Simulation summary

We ran DD-RSH-CAM on F on S's site in zinc-blende ZnS (F-43m) (remark: this method missed its lab check) and found that its q_max (stable charge states) is 1 e and its lowest value of q among the stable charge states is -1 e.
We ran DD-RSH-CAM on an Au-for-In substitution in cubic ordered In0.25Al0.75As (P-43m) (alloy with an ordered atomic arrangement) (remark: a lower state may be missing) and found that its q_max (stable charge states) is 1 e.
When an Ir-for-Mg substitution in orthorhombic ordered Mg0.5Zn0.5O (Pmc2_1) (alloy with an ordered atomic arrangement) is calculated with r2SCAN with HSE06 band edges (remark: a further charge may be stable), the q_max (stable charge states) is 3 e and the lowest value of q among the stable charge states is -1 e.
We ran DD-RSH-CAM on an Au-for-Li substitution in ferroelectric LiNbO3 (R3c) (remark: a further charge may be stable) and found that its q_max (stable charge states) is 4 e and its lowest value of q among the stable charge states is 0.00 e.
We ran r2SCAN with HSE06 band edges on a vanadium-for-Ge substitution in quartz-type GeO2 (remark: this method missed its lab check) and found that its q_max (stable charge states) is 1 e and its lowest value of q among the stable charge states is -1 e.
When a Ge-for-As substitution in tetragonal ordered AlSb0.5As0.5 (P-4m2) (alloy with an ordered atomic arrangement) is calculated with HSE06 (remark: not checked against measurements), the q_max (stable charge states) is 0.00 e and the lowest value of q among the stable charge states is -1 e.
We ran r2SCAN with HSE06 band edges on a Ba-for-Mg substitution in cubic ordered Mg0.125Zn0.875Se (F-43m) (alloy with an ordered atomic arrangement) and found that its q_max (stable charge states) is 1 e and its lowest value of q among the stable charge states is 0.00 e.
We ran HSE06 on a Sb-for-Al substitution in tetragonal ordered In0.5Al0.5P (P-4m2) and found that its q_max (stable charge states) is 2 e and its lowest value of q among the stable charge states is -1 e.
When Mn on Zr's site in Pb2ZrTiO6 (R3m) is calculated with r2SCAN with HSE06 band edges (remark: a charge may not be stable; a further charge may be stable; this method missed its lab check), the q_max (stable charge states) is 3 e.
When a Ta-for-Ga substitution in cubic ordered Ga0.875Al0.125As (F-43m) (ordered-alloy cell, site 4a, As coordination number 4, mean interatomic distance to these As atoms 2.46 Å) is calculated with HSE06 (remark: a charge may not be stable), the q_max (stable charge states) is 2 e.
We ran r2SCAN with HSE06 band edges on a Zn-for-Zr substitution in orthorhombic O2Zr (Pca2_1) and found that its q_max (stable charge states) is 2 e and its lowest value of q among the stable charge states is -2 e.
We ran r2SCAN+rVV10 with HSE06 band edges on an Er-for-Ge substitution in triclinic ordered GeSe0.75S0.25 (P-1) (at the 2i position of the ordered alloy, a site surrounded by 1 S and 2 Se atoms at 2.53 Å on average) (remark: a further charge may be stable; this method missed its lab check) and found that its q_max (stable charge states) is 1 e and its lowest value of q among the stable charge states is 0.00 e.